When [ZrCl(H2O)7]³⁺ dissolved in water (dodecahedral, singlet) is calculated with ωB97M-V/SMD//B3LYP-D4 with no outer waters, the bond order between zirconium and chlorine from Wiberg analysis is 0.83, the lowest Zr–OH2 Wiberg bond index is 0.35 and the highest WBI among the Zr–H2O bonds is 0.44.